DFT results

Task: estimate the DFT-r2SCAN result for NbTiCAs [P-6m2].
Answer: lattice constant a 3.273 Å, lattice constant c 11.86 Å, density 6.871 g/cm³ and mean distance to the nearest neighbour 2.306 Å

Task: estimate the DFT-HSE06 result for Na2RbF3 [Immm].
Answer: calculated smallest direct gap 7.733 eV